With rev-vdW-DF2, we obtain for TiH(NH) adsorbed on N/Ti-terminated TiN(100) a N-H bond length within the adsorbate of 1.02 Å. Calculations on the reaction Si-O + H2S → Si-SH + H-O of one molecule with one Si-O bond in Si27C18O45H54 model of organosilicate glass (SiCOH) with a methyl-to-silicon ratio of 2:3 (at one 1.64 Å bond picked for a low product, with the attacked Si bonded to 3 O and 1 C, and the leaving O to 2 Si at an angle of 134° to the bond, in the product) with r2SCAN+rVV10 (remark: the glass is a bond-switching model) yield a distance from the attacked Si to the leaving O of 4.02 Å, a distance from the attacked Si to the molecule's S of 2.16 Å, a distance from the molecule's S to the transferred H of 2.52 Å and a distance from the leaving O to the transferred H of 0.97 Å. Calculations on gaseous Al(SiHCl2)F2 with ωB97X-D3(BJ) yield a dipole moment of 1.25 D. With PBEsol on HSE06 geometries, we obtain for a defect pair of a substitutional C impurity at the O site and F in an interstitial position (C(O)–F(i)) in α-quartz silicon dioxide (P3221) (charge 0, spin 1/2, about C1 symmetry, nucleus: F with 1 C at 1.36 Å, part of the defect, 1.36 Å from the atom with the most spin) (remark: in a test radical the isotropic part was over 25% off the all-electron value) an isotropic ¹⁹F hyperfine coupling a of 59.0 MHz and an axial ¹⁹F hyperfine coupling b (A∥ = a + 2b) of 247 MHz. With harmonic transition-state theory on optB88-vdW//rev-vdW-DF2, we obtain for the reaction Ru(C6H6)(chd)* + O* → Ru(cyclo[CH2CHCHCHCHCH])(C6H6)* + OH* on Ru(0001) precovered with 5.0 O per nm² (1.59 nm² cell, chd: 1,3-cyclohexadiene) (remark: the same calculation in rev-vdW-DF2 missed its lab check on clean surfaces' barriers; may be too fast, as any rise to the separated fragments isn't counted) a log10 of the forward rate constant in s⁻¹ (200 °C, per site at unit coverages) of -1.8, a log10 of the forward rate constant in s⁻¹ (300 °C, per site at unit coverages) of 0.8 and a log10 of the forward rate constant in s⁻¹ (400 °C, per site at unit coverages) of 2.7. Calculations on gaseous SeH(iPr) (name: hydrido(isopropyl)selenium) with B2GP-PLYP-D3(BJ)//ωB97X-D3(BJ) (remark: not checked against measurements) yield an adiabatic ionization energy of 8.58 eV. With r²SCAN, we obtain for a defect pair of a substitutional C impurity at the O site and a substitutional Ga impurity at the Al site (C(O)–Ga(Al)) in alpha-aluminium oxide (charge -2, atom: Al with 3 O at 1.77 to 1.84 Å and 1 C at 1.99 Å, part of the defect) a Bader charge of Al (ground state) of 2.46 e and a change in the Bader charge of Al (from the perfect crystal) of -0.06 e. With PW6B95-D3(BJ)//ωB97X-D3(BJ), we obtain for the reactant complex of the gas-phase abstraction Co(acac)2 + H → Co(CH3C(O)CHC(CH2)O)(acac) + H2 (quintet; acac: acetylacetonate) (remark: not checked against measurements) an enthalpy at 298 K relative to the separated reactants of 0.2 kJ/mol. With PBE0-D3(BJ)//ωB97X-D3(BJ), we obtain for the H⁻ + GaF⁺ ion-pair channel of gas-phase GaHF under electron impact (remark: not checked against measurements) a thermochemical threshold energy at 0 K of 10.76 eV. With LAK on r2SCAN geometries, we obtain for an O atom (bonded to 2 In, 1 Ga and 1 Zn at 1.81 to 2.35 Å) in a-In–Ga–Zn–O with cation ratio In:Ga:Zn = 1:1:2 (pristine, quenched model 4) (remark: such values missed their lab check; a learned potential made the glass) a quadrupole coupling C_Q of ¹⁷O of -3.44 MHz. With HSE06, we obtain for Cl in an interstitial position (Cl(i)) in 2H-tungsten(IV) selenide (P63/mmc) (chemical potentials referenced to the elemental phases) (remark: a lower state may be missing; not checked against measurements) a formation energy with Fermi level in mid gap of 2.29 eV, a most stable charge with Fermi level in mid gap of -1 e, a formation energy with Fermi level at valence band top (charge +1) of 2.71 eV and a formation energy with Fermi level at valence band top (charge -1) of 3.05 eV. With rev-vdW-DF2 on r2SCAN+rVV10 geometries, we obtain for the reaction Zr-O + H2 → Zr-H + H-O of one molecule with one Zr-O bond in amorphous ZrO2 (at one 2.13 Å bond picked as typical, with the attacked Zr bonded to 6 O, and the leaving O to 3 Zr at angles of 110° and 143° to the bond) (remark: barely checked against measurements; a learned potential made the glass; other bonds change too; probably about 0.2 eV too low, to judge by coupled cluster on molecules; the search is unsure in glasses with a metal; the attacked bond doesn't fully break) a transition-state energy (relative to the free gas and the empty glass) of 2.18 eV and an activation barrier (from the molecule's lowest state beside the bond) of 0.68 eV. With harmonic transition-state theory on RPBE//rev-vdW-DF2, we obtain for the reaction CCHCHCHC* + O* → CCHCHCC* + OH* on Mo(110) a log10 of the forward rate constant in s⁻¹ (200 °C, per site at unit coverages) of -5.4, a log10 of the forward rate constant in s⁻¹ (300 °C, per site at unit coverages) of -2.2, a log10 of the forward rate constant in s⁻¹ (400 °C, per site at unit coverages) of 0.1 and a log10 of the backward rate constant in s⁻¹ (300 °C, per site at unit coverages) of 4.7. With r²SCAN, we obtain for an In atom (bonded to 5 O; 3.89 Å from the defect) at interstitial H (charge +1; as a hydroxyl; nearest metals In at 2.7 Å, In at 2.7 Å, In at 2.7 Å, In at 2.8 Å and In at 2.9 Å) in amorphous In2O3 (remark: such values missed their lab check, which had only other elements; a learned potential made the glass) a quadrupole coupling C_Q of ¹¹⁵In of 135 MHz and a field-gradient asymmetry η of 0.30. With B2GP-PLYP-D3(BJ)//ωB97X-D3(BJ), we obtain for the gas-phase dissociative electron attachment e⁻ + GeMe3(StBu) → GeMe3⁻ + StBu (remark: not checked against measurements) a thermochemical threshold energy at 0 K of 2.26 eV. With LAK ΔSCF on r2SCAN geometries, we obtain for a metal with a share of the trapped electrons at an O vacancy (charge 0) in Ga-Zn-O in the amorphous phase (Ga:Zn at. ratio 1:5) (remark: not checked against measurements; a learned potential made the glass) a core-level Zn 2p binding-energy shift (relative to its element's mean in the defect-free film, highest of 10 sites where that is Zn) of 0.64 eV, a scatter (1σ) of the core-level Zn 2p binding-energy shift (over 10 sites where that is Zn) of 0.38 eV, a core-level Zn 2p binding-energy shift (relative to its element's mean in the defect-free film, mean over the 3 sites where it's bonded to 2 O) of 0.63 eV and a core-level Zn 2p binding-energy shift (relative to its element's mean in the defect-free film, mean over the 7 sites where it's bonded to 3 O) of 0.13 eV. Calculations on gaseous AlMe3(NH2Me) with PBE0-D3(BJ) yield a dipole moment of 4.88 D, a HOMO energy of -6.76 eV, a theoretical HOMO-LUMO gap of 6.10 eV, a zero-point energy of 456.9 kJ/mol, a standard entropy at 298 K of 434 J/(mol K) and a harmonic wavenumber of the strongest infrared band of 742 cm-1. Calculations on the reaction HfCl2* + F* + SiCl4(g) → HfCl3* + SiFCl3(g) at the added Hf atom (originally bonded to 6 F) on HfF4(100) with one added HfF4 unit (1.52 nm² cell) with rev-vdW-DF2//r2SCAN+rVV10 (remark: not checked against measurements) yield a reaction energy of the ligand's uptake of -0.33 eV. Calculations on a substitutional Cr impurity at the Al site (Cr(Al)) in zinc-blende aluminium phosphide (chemical potentials referenced to the elemental phases) with HSE06 (remark: a hybrid suits this metal reservoir poorly; not checked against measurements) yield a formation energy with Fermi level in mid gap of 1.93 eV, a most stable charge with Fermi level in mid gap of 0.00 e, a formation energy with Fermi level at valence band top (charge +1) of 1.40 eV, a formation energy with Fermi level at valence band top (charge 0) of 1.93 eV and a formation energy with Fermi level at valence band top (charge -1) of 3.32 eV. With RPBE on rescaled r2SCAN geometries, we obtain for the I–vacancy complex in W (wolfram) (Im-3m) (exposed to I2 gas at 1 bar, equilibrium vacancy population, compound formation suppressed) (remark: not checked against measurements) a log10 of the solubility in I atoms per host atom (100 °C) of -75.4, a log10 of the solubility in I atoms per host atom (400 °C) of -44.0 and a log10 of the solubility in I atoms per host atom (800 °C) of -29.3. Calculations on the abstraction reaction Zn(C2H5)2 + OH → Zn(CH3CH)(C2H5) + H2O in the gas phase with PW6B95-D3(BJ)//ωB97X-D3(BJ) yield a reaction enthalpy at 298 K of -92.9 kJ/mol. With scalar-relativistic r2SCAN, we obtain for an isolated system of one neutral titanium atom and one neutral technetium atom (lowest-energy spin-unrestricted solution found) an expectation value of S² (0.6 Å apart) of 0.76, an expectation value of S² (0.7 Å apart) of 0.75, an expectation value of S² (0.8 Å apart) of 0.75, an expectation value of S² (0.9 Å apart) of 0.75, an expectation value of S² (1 Å apart) of 0.75 and an expectation value of S² (1.1 Å apart) of 0.75. With r2SCAN+rVV10, we obtain for one He atom in borophosphosilicate glass (BPSG) with 3 B and 2 P atoms per 14 Si atoms (Si28B6P4O75 cell) (transition state at the bottleneck of one simulation cell, in a ring of 4 Si, 1 B, 2 P and 7 O atoms, centered 2.03 Å from the nearest atom of the unperturbed glass, shortest contact He–O 2.33 Å) (remark: the glass is a bond-switching model) a Bader charge of He of -0.02 e, a largest displacement of an atom of the glass of 0.33 Å and a strain energy of the glass of 0.14 eV. Calculations on gaseous SiH3F (name: fluorosilane) with ωB97M-V//ωB97X-D3(BJ) (remark: not checked against measurements) yield an adiabatic ionization energy (the cation is in loosely held pieces) of 11.08 eV. Calculations on a defect pair of a substitutional Sb impurity at the Sn site and an O vacancy (Sb(Sn)–V(O)) in tetragonal rutile stannic oxide (charge +1, atom: O with 2 Sn at 2.04 to 2.07 Å and 1 Sb at 2.13 Å, 2.1 Å from the defect) with PBEsol ΔSCF on r2SCAN geometries (remark: such values missed their lab check) yield a core-level O 1s binding-energy shift (relative to the perfect crystal) of 0.23 eV. Calculations on an O atom (neighbours In at 2.14 Å (which has 5 O), In at 2.17 Å (5 O), In at 2.22 Å (5 O), In at 2.31 Å (6 O); 2.76 Å from the defect) at an O vacancy holding one H (charge +1; as H on metal; the missing O was bonded to 2 In and 1 Ga; nearest metals Ga at 2.0 Å, In at 2.4 Å, In at 2.7 Å, In at 3.1 Å and In at 3.3 Å) in a-In–Ga–Zn–O with cation ratio In:Ga:Zn = 10:1:1 with HSE06 ΔSCF on r2SCAN geometries (remark: not checked against measurements; a learned potential made the glass; without the cell's charged background, about 0.2 eV higher per unit of positive charge) yield a core-level O 1s binding-energy shift (relative to its element's mean in the defect-free film) of 0.28 eV. With HSE06 on r2SCAN geometries, we obtain for an O atom (bonded to 2 Ga and 2 Zn; 3.86 Å from the defect) at interstitial H (charge -1; as H on metal; nearest metals Zn at 1.6 Å, Zn at 1.8 Å, In at 2.7 Å, Zn at 3.2 Å and Zn at 3.6 Å) in amorphous InGaZnO4 cooled from the melt at 270 K/ps (remark: such values missed their lab check; a learned potential made the glass; the structure isn't a minimum in HSE06; usually not the lowest form at this charge) a quadrupole coupling C_Q of ¹⁷O of -3.01 MHz. Calculations on near-interface oxygen vacancy in a-HfO2/a-InGaZnO4 (1.0 Å into the amorphous InGaZnO4 from interface 1, total charge +1, reaction: H in the O vacancy → the vacancy + H on a nearby anion) with r2SCAN + transition-state theory with a kT/h prefactor (remark: one path at one site in one model; may include a change elsewhere in the stack; not checked against measurements) yield a log10 of the zero-point-corrected forward rate per second (at 125 °C) of 5.8 and a log10 of the zero-point-corrected forward rate per second (at 400 °C) of 8.9. Calculations on the reaction SiH3Cl(g) → SiH2Cl* + H* (dissociative adsorption) at neighbouring atoms of two dimers in one row (bare Ge and bare Ge) on clean Si(001) 2×1 (surface cell area 2.36 nm²) with transition-state theory on rev-vdW-DF2//r2SCAN+rVV10 (remark: r2SCAN+rVV10 missed its lab check on barriers; a state with two lone dangling bonds may have a lower, spin-polarized form) yield a log10 of the rate constant of crossing the barrier in s⁻¹ (from the adsorbed state, 800 °C) of 9.4 and a log10 of the rate constant of crossing the barrier in s⁻¹ (from the adsorbed state, 1000 °C) of 9.7. Calculations on Sn-substituted α-PbO2-type TiO2 (6 Sn_Ti per 8 f.u.) (one quasi-random cell, stress-free, space group Pc) with r2SCAN+rVV10 (remark: not checked against measurements; the α-PbO2-type cell's phonons weren't tested) yield a shortest lattice constant of 4.686 Å, a middle lattice constant of 5.133 Å, a longest lattice constant of 5.694 Å, a volume per formula unit of 34.24 Å³ and a largest displacement from an ideal site of 0.13 Å. Calculations on an O atom (of a hydroxyl; neighbours Zn at 1.98 Å (which has 3 O), Zn at 2.06 Å (5 O), In at 2.27 Å (7 O); H at 0.972 Å; 0.97 Å from the defect) at interstitial H (charge -1; as a hydroxyl; nearest metals Zn at 2.4 Å, Zn at 2.5 Å, Zn at 2.5 Å, Zn at 2.5 Å and Zn at 2.6 Å) in amorphous In-Zn oxide (In:Zn = 1:5) with HSE06 on r2SCAN geometries (remark: such values missed their lab check; a learned potential made the glass; it may ionize in a larger cell; metals trap two of the electrons, and in HSE06 such forms are almost never as stable as charge +1) yield a quadrupole coupling C_Q of ¹⁷O of -6.58 MHz and a field-gradient asymmetry η of 0.28. Calculations on the reaction CHNH* → HCN* + H* on Al-terminated RuAl(100) with optB88-vdW//rev-vdW-DF2 (remark: the same calculation in rev-vdW-DF2 missed its lab check; a much lower path may exist) yield an activation barrier from the adsorbed reactant of 1.81 eV.